Simulation summary

Compound, Symmetry, Method, Lattice parameter along the a axis [Å], experiment
rocksalt MgS, Fm-3m, BEEF-vdW, 5.249, "a = 5.19 Å (NaCl, 298 K)"